Simulation summary

| compound | case | theory | remark | result |
|---|---|---|---|---|
| gas-phase reaction HfCp2Cl2 + cyclo[NHSiH2NHSiH2] → Hf(NHSiH2NHSiH2(cyclo[CHCHCHCHCH]))CpCl2 | second reactant: a molecular model of a silazane ring of two Si; surface modeled: silicon nitride | ωB97M-V//ωB97X-D3(BJ) | not checked against measurements; a structure keeps a stray imaginary mode | activation enthalpy at 298 K (from separated reactants, singlet path) 96.6 kJ/mol |
| gas-phase reaction In(OiPr)3 + H2O → In(OH)(OiPr)2 + iPrOH | - | r2SCAN-D4//PBE0-D3(BJ) | not checked against measurements; the saddle lies below the separated products; the reactants first form a complex; the barrier from the reactants' complex may be much higher | activation enthalpy at 298 K (one step, from separated reactants) -60.0 kJ/mol |
| gas-phase silylation reaction In(CH3)3 + SiHCl3 → In(SiCl3)(CH3)2 + CH4 | - | PBE0-D3(BJ)//ωB97X-D3(BJ) | not checked against measurements | activation enthalpy at 298 K (from separated reactants, singlet path) 109.0 kJ/mol |
| gas-phase reaction Al(C2H5)2(dmap) → Al(CH3N(CH3)CHCH(CH3)O)(C2H5) + C2H6 | dmap: 1-dimethylamino-2-propoxide | ωB97M-V//PBE0-D3(BJ) | this method missed its lab check on main-group barriers | activation enthalpy at 298 K (one step) 252.4 kJ/mol |
| gas-phase ligand exchange between MoCl5 and SiH2I2 to form MoCl4I and SiH2ClI | - | PW6B95-D3(BJ)//ωB97X-D3(BJ) | not checked against measurements | activation enthalpy at 298 K (from separated reactants, doublet path) 44.2 kJ/mol |
| the gas-phase abstraction Ir(MeCp)(cod) + H → Ir(cyclo[CH2CH2CHCHCH2CHCHCH])(MeCp) + H2 | cod: 1,5-cyclooctadiene | PW6B95-D3(BJ)//ωB97X-D3(BJ) | the same calculation in ωB97M-V missed its lab check on activation energies | activation enthalpy at 298 K (from separated reactants, doublet path) 4.5 kJ/mol |
| gas-phase reaction AsH2(OMe) → AsH3 + HCHO | - | ωB97M(2)//PBE0-D3(BJ) | not checked against measurements | activation enthalpy at 298 K (one step) 297.6 kJ/mol |
| the gas-phase reaction AlH2(CH3CH(CH3)O) → AlH3 + CH3C(CH3)O | - | rev-vdW-DF2//PBE0-D3(BJ) | the same calculation in ωB97M-V missed its lab check on main-group barriers; the saddle lies below the separated products | activation enthalpy at 298 K (one step) 113.3 kJ/mol |
| gas-phase ligand exchange Si(CH3)3(N(CH3)2) + Si2H6 → SiH(CH3)3 + CH3N(CH3)SiH2SiH3 | - | ωB97M-V//ωB97X-D3(BJ) | not checked against measurements | activation enthalpy at 298 K (from separated reactants, singlet path) 118.7 kJ/mol |
| gas-phase reaction GeCl4 + H2S → GeCl3(SH) + HCl | - | CCSD(T)//PBE0-D3(BJ) | not checked against measurements; the barrier from the reactants' complex may be much higher | activation enthalpy at 298 K (one step, from separated reactants) 139.1 kJ/mol |
| gas-phase reaction GaF3 + HCOOH → Ga(HCOO)F2 + HF | - | r2SCAN-D4//ωB97X-D3(BJ) | the same calculation in ωB97M-V missed its lab check on activation energies; the saddle lies below the separated products | activation enthalpy at 298 K (from separated reactants, singlet path) -70.5 kJ/mol |
| the gas-phase reaction GeMe4 + NH3 → GeMe3(NH2) + CH4 | - | r2SCAN-D4//PBE0-D3(BJ) | not checked against measurements; the barrier from the reactants' complex may be much higher | activation enthalpy at 298 K (one step, from separated reactants) 215.6 kJ/mol |